DFT results

* Ni-Pt-Bi compound NiPtBi$_4$ in P2$_1$/c: r2SCAN+rVV10 occupation n_6p per Bi atom 3.2, barycentre of the filled part of the Bi 6p band referenced to the Fermi energy -2.98 eV